DFT results

Within r²SCAN, Li2AsPS6 [Cm] (+1% biaxial strain in the (100) plane) is found to have a unit-cell edge length a of 11.37 angstrom, a lattice constant b of 7.109 angstrom, a lattice constant c of 6.686 angstrom, a ρ of 2.369 g/cm3, a mean nearest-neighbour distance of 2.162 angstrom and a shortest As–neighbor distance in the first coordination shell of 2.102 angstrom.